DFT results

At the DFT-PBEsol level, the (11-20) CoPtNiAl surface in R3m (5.4 Å thick layer) shows an avg. NN distance r<sub>NN</sub> of 2.385 Å, a slab thickness between the outermost nuclei of 4.375 Å and a minimum interatomic distance of 2.309 Å.